{"compound": "orthorhombic Fe2Ir", "space_group": "#63", "method": "DFT-r2SCAN", "d ln M/d ln V": 0.41, "bulk modulus [GPa]": 223}
{"compound": "orthorhombic CaY5", "space_group": "#38", "method": "DFT-r2SCAN", "d ln M/d ln V": 0.32, "bulk modulus [GPa]": 36.3}